{"formula": "a-Al2O3 with an OH site density of 7.2 sites/nm²", "case": "reaction [C6H5FN]* + MoCl5 → Cl* + [C6H5FN]MoCl4 at a full inhibitor layer of FC6H4NH2 (bound by FC6H4NH2 + OH* → C6H5NF* + H2O; 3.6 per nm²), less one molecule per cell,, 1.11 nm² slab cell, gas phase at 10 Pa", "xc": "transition-state theory on r²SCAN+rVV10", "remark": "not checked against measurements; from a constrained structure, not a true saddle; one patch of a glass that a learned potential made; the products lie above the transition state; the slab has a lower form; with estimated vibrations", "log10 of the prefactor of the reaction from the adsorbed state in s⁻¹ (400 °C)": 13.2, "log10 of the rate constant of the reaction from the adsorbed state in s⁻¹ (400 °C)": 5.2}
{"formula": "(2×1)-O/Mo(110) with 1/2 ML of O at 3-fold sites", "case": "reaction HfCp(NMe2)3 → Hf(NMe2)3* + C5H5* (HfCp(NMe2)3 = (cyclopentadienyl)tris(dimethylamido)hafnium), 1.12 nm² slab cell, gas phase at 10 Pa", "xc": "transition-state theory on r²SCAN+rVV10", "remark": "this method missed its lab check on sticking probabilities; a higher saddle may lie on the way; crowded by its periodic images; the saddle may be that of another motion; with estimated vibrations", "log10 of the prefactor of the reaction from the adsorbed state in s⁻¹ (250 °C)": 14.7, "log10 of the rate constant of the reaction from the adsorbed state in s⁻¹ (250 °C)": 2.9}
{"formula": "pristine Pt(111)", "case": "reaction [C2H3O2]* + MoO2Cl2 → Cl* + [C2H3O2]MoO2Cl* at a full inhibitor layer of acetic acid (bound by AcOH → C2H3O2* + ½ H2; 7.2 per nm²), 1.67 nm² slab cell, gas phase at 10 Pa", "xc": "transition-state theory on r²SCAN+rVV10", "remark": "not checked against measurements; with estimated vibrations", "log10 of the prefactor of the reaction from the adsorbed state in s⁻¹ (400 °C)": 12.3, "log10 of the rate constant of the reaction from the adsorbed state in s⁻¹ (400 °C)": 0.6}
{"formula": "bare TiC(100)", "case": "reaction Hf(NMe2)4 → C8H23HfN4* + H* (by C-H scission; Hf(NMe2)4 = tetrakis(dimethylamido)hafnium) at a full inhibitor layer of butanethiol (bound by BuSH → C4H9S* + H*; 2.5 per nm²), less one molecule per cell,, 1.21 nm² cell, gas at 10 Pa", "xc": "transition-state theory on r²SCAN+rVV10", "remark": "not checked against measurements; crowded by its periodic images; with estimated vibrations", "log10 of the prefactor of the reaction from the adsorbed state in s⁻¹ (250 °C)": 13.1, "log10 of the rate constant of the reaction from the adsorbed state in s⁻¹ (250 °C)": -8.2}
{"formula": "bare W(110)", "case": "reaction [C3H5O]* + Hf(NMe2)4 → NMe2* + [C3H5O]Hf(NMe2)3* (Hf(NMe2)4 = tetrakis(dimethylamido)hafnium) at a full inhibitor layer of acetone (bound by acetone → C3H5O* + ½ H2; 4.7 per nm²), less one molecule per cell,, 1.48 nm² cell, gas at 10 Pa", "xc": "transition-state theory on r²SCAN+rVV10", "remark": "not checked against measurements; an unconfirmed saddle; with estimated vibrations", "log10 of the prefactor of the reaction from the adsorbed state in s⁻¹ (250 °C)": 8.5, "log10 of the rate constant of the reaction from the adsorbed state in s⁻¹ (250 °C)": -7.9}
{"formula": "Si0.5Ge0.5(100)-(2×1) with the dangling bond of each dimer atom saturated by one H", "case": "reaction Si-H* + B2H6 → Si-B2H5* + H2, 1.22 nm² slab cell, gas phase at 10 Pa", "xc": "transition-state theory on r²SCAN+rVV10", "remark": "this method missed its lab check on sticking probabilities; an approximate top, which may be no true saddle; one random arrangement of the alloy; with estimated vibrations", "log10 of the prefactor of the reaction from the adsorbed state in s⁻¹ (250 °C)": 12.1, "log10 of the rate constant of the reaction from the adsorbed state in s⁻¹ (250 °C)": -2.9}
{"formula": "pristine Ru(0001)", "case": "reaction Ru(tmm)(CO)3 → C7H5O3Ru* + H* (by C-H scission; Ru(tmm)(CO)3 = tricarbonyl(trimethylenemethane)ruthenium) at a full inhibitor layer of 1,3-diisopropylimidazol-2-ylidene (bound by IiPr → C9H15N2* + ½ H2; 1.9 per nm²), less one molecule per cell,, 1.57 nm² slab cell, gas phase at 10 Pa", "xc": "transition-state theory on r²SCAN+rVV10", "remark": "not checked against measurements; other bonds change too; with estimated vibrations", "log10 of the prefactor of the reaction from the adsorbed state in s⁻¹ (250 °C)": 13.1, "log10 of the rate constant of the reaction from the adsorbed state in s⁻¹ (250 °C)": 11.7}
{"formula": "a-SiO2 with an OH site density of 4.1 sites/nm²", "case": "reaction [C6H5O]* + MoO2Cl2 → Cl* + [C6H5O]MoO2Cl at a full inhibitor layer of phenol (bound by phenol + OH* → C6H5O* + H2O; 4.1 per nm²), less one molecule per cell,, 1.45 nm² slab cell, gas phase at 10 Pa", "xc": "transition-state theory on r²SCAN+rVV10", "remark": "not checked against measurements; one patch of a glass that a learned potential made; the slab has a lower form; with estimated vibrations", "log10 of the prefactor of the reaction from the adsorbed state in s⁻¹ (400 °C)": 11.7, "log10 of the rate constant of the reaction from the adsorbed state in s⁻¹ (400 °C)": -1.3}
{"formula": "a-HfO2 with an OH site density of 6.7 sites/nm²", "case": "reaction [C4H9S]* + GaMe3 → Me* + [C4H9S]GaMe2 (GaMe3 = trimethylgallium) at a full inhibitor layer of butanethiol (bound by BuSH + OH* → C4H9S* + H2O; 3.3 per nm²), 1.19 nm² slab cell, gas phase at 10 Pa", "xc": "transition-state theory on r²SCAN+rVV10", "remark": "not checked against measurements; from a constrained structure, not a true saddle; one patch of a glass that a learned potential made; the products lie above the transition state; with estimated vibrations", "log10 of the prefactor of the reaction from the adsorbed state in s⁻¹ (250 °C)": 13.1, "log10 of the rate constant of the reaction from the adsorbed state in s⁻¹ (250 °C)": 1.3}
{"formula": "amorphous Si3N4 with 4.3 NH2 and 4.3 NH per nm²", "case": "reaction N-H* + Ru(EtCp)(NC4H4) → N-Ru(NC4H4)* + EtCpH (Ru(EtCp)(NC4H4) = (ethylcyclopentadienyl)(pyrrolyl)ruthenium), 1.16 nm² cell, gas at 10 Pa", "xc": "transition-state theory on r²SCAN+rVV10", "remark": "this method missed its lab check on sticking probabilities; its edge-sharing tetrahedra may be unusually reactive; one patch of a glass that a learned potential made; the slab has a lower form", "log10 of the prefactor of the reaction from the adsorbed state in s⁻¹ (250 °C)": 13.1, "log10 of the rate constant of the reaction from the adsorbed state in s⁻¹ (250 °C)": -5.7}
{"formula": "bare TiN(100)", "case": "reaction CCTBA → Co2(CO)6* + C6H10* (CCTBA = dicobalt hexacarbonyl tert-butylacetylene) at a full inhibitor layer of butanethiol (bound by BuSH → C4H9S* + ½ H2; 5.6 per nm²), 1.78 nm² cell, gas at 10 Pa", "xc": "transition-state theory on r²SCAN+rVV10", "remark": "not checked against measurements; a structure isn't fully relaxed; a surface atom is drawn up, over an unknown barrier; from a constrained structure, not a true saddle; its electronic state is in doubt; the reference layer relaxed to a lower form; with estimated vibrations", "log10 of the prefactor of the reaction from the adsorbed state in s⁻¹ (250 °C)": 12.9, "log10 of the rate constant of the reaction from the adsorbed state in s⁻¹ (250 °C)": -53.5}
{"formula": "pristine Cu(111)", "case": "reaction Si(NCO)4 → Si(NCO)3* + NCO* at a full inhibitor layer of aniline (bound by aniline → C6H6N* + ½ H2; 5.4 per nm²), less one molecule per cell,, 1.48 nm² slab cell, gas phase at 10 Pa", "xc": "transition-state theory on r²SCAN+rVV10", "remark": "not checked against measurements; a higher saddle may lie on the way; a surface atom is drawn up, over an unknown barrier; an unconfirmed saddle; with estimated vibrations", "log10 of the prefactor of the reaction from the adsorbed state in s⁻¹ (250 °C)": 11.8, "log10 of the rate constant of the reaction from the adsorbed state in s⁻¹ (250 °C)": -14.5}
{"formula": "pristine Co(0001)", "case": "reaction MoCl5 → MoCl5* (between the inhibitors) at a full inhibitor layer of butylphosphonic acid (bound by BuPO3H2 → PC4H10O3* + ½ H2; 5.4 per nm²), less one molecule per cell,, 1.47 nm² slab cell, gas phase at 10 Pa", "xc": "transition-state theory on r²SCAN+rVV10", "remark": "not checked against measurements; each molecule is taken to wait as the bound ion; from a constrained structure, not a true saddle; the adsorbed precursor is ionized, so this holds only at about one per cell; the inhibitors move aside, over an unknown barrier; the top may be a constrained point on the way into the layer; with estimated vibrations", "log10 of the prefactor of the reaction from the adsorbed state in s⁻¹ (400 °C)": 12.2, "log10 of the rate constant of the reaction from the adsorbed state in s⁻¹ (400 °C)": 4.0}
{"formula": "clean c-TaN(100), distorted", "case": "reaction Hf(NMe2)4 → Hf(NMe2)3* + NMe2* (Hf(NMe2)4 = tetrakis(dimethylamido)hafnium) at a full inhibitor layer of (dimethylamino)trimethylsilane (bound by SiMe3(NMe2) → SiC5H14N* + ½ H2; 1.9 per nm²), 1.54 nm² slab cell, gas phase at 10 Pa", "xc": "transition-state theory on r²SCAN+rVV10", "remark": "not checked against measurements; from a constrained structure, not a true saddle; its electronic state is in doubt; the ideal slab's distortion is peculiar to this cell; the top is only an upper limit; the top may be a constrained point on the way into the layer; the top of the way in, as none of the reaction's own was located; with estimated vibrations", "log10 of the prefactor of the reaction from the adsorbed state in s⁻¹ (250 °C)": 6.6, "log10 of the rate constant of the reaction from the adsorbed state in s⁻¹ (250 °C)": 2.9}
{"formula": "OH-terminated wz-CoO(0001), 5.7 bridge-bonded OH per nm², a model for cobalt's native oxide", "case": "reaction RuCpEt(CO)2 → Ru(C5H5)(CO)2* + Et* (RuCpEt(CO)2 = dicarbonyl(cyclopentadienyl)(ethyl)ruthenium), 1.40 nm² slab cell, gas phase at 10 Pa", "xc": "transition-state theory on r²SCAN+rVV10", "remark": "this method missed its lab check on sticking probabilities; a lower path may exist; the saddle may be that of another motion; with estimated vibrations", "log10 of the prefactor of the reaction from the adsorbed state in s⁻¹ (250 °C)": 11.9, "log10 of the rate constant of the reaction from the adsorbed state in s⁻¹ (250 °C)": -5.0}
{"formula": "amorphous WO3 with 4.1 OH per nm² (a model of tungsten's native oxide)", "case": "reaction Mo(cht)(CO)3 → C10H7MoO3* + H* (by C-H scission; Mo(cht)(CO)3 = tricarbonyl(cycloheptatriene)molybdenum), 1.46 nm² cell, gas at 10 Pa", "xc": "transition-state theory on r²SCAN+rVV10", "remark": "this method missed its lab check on sticking probabilities; a higher saddle may lie on the way; an unconfirmed saddle; an upper limit; one patch of a glass that a learned potential made; with estimated vibrations", "log10 of the prefactor of the reaction from the adsorbed state in s⁻¹ (250 °C)": 12.6, "log10 of the rate constant of the reaction from the adsorbed state in s⁻¹ (250 °C)": -7.2}
{"formula": "bare W-terminated WC(0001)", "case": "reaction Hf(NEtMe)4 → Hf(NEtMe)3* + NEtMe* (Hf(NEtMe)4 = tetrakis(ethylmethylamido)hafnium), 0.88 nm² slab cell, gas phase at 10 Pa", "xc": "transition-state theory on r²SCAN+rVV10", "remark": "this method missed its lab check on sticking probabilities; a lower, reacted state exists; crowded by its periodic images; with estimated vibrations", "log10 of the prefactor of the reaction from the adsorbed state in s⁻¹ (250 °C)": 12.4, "log10 of the rate constant of the reaction from the adsorbed state in s⁻¹ (250 °C)": 4.6}
{"formula": "hexagonal-phase La2O3(0001) hydroxylated to 10.0 OH groups/nm²", "case": "reaction Ru(tmm)(CO)3 → Ru(tmm)(CO)2* + CO (Ru(tmm)(CO)3 = tricarbonyl(trimethylenemethane)ruthenium) at a full inhibitor layer of butanethiol (bound by BuSH + OH* → C4H9S* + H2O; 5.8 per nm²), less one molecule per cell,, 1.20 nm² slab cell, gas phase at 10 Pa", "xc": "transition-state theory on r²SCAN+rVV10", "remark": "not checked against measurements; from a constrained structure, not a true saddle; the slab has a lower form; the surface has many forms, and lower ones may exist; with estimated vibrations", "log10 of the prefactor of the reaction from the adsorbed state in s⁻¹ (250 °C)": 12.3, "log10 of the rate constant of the reaction from the adsorbed state in s⁻¹ (250 °C)": -24.7}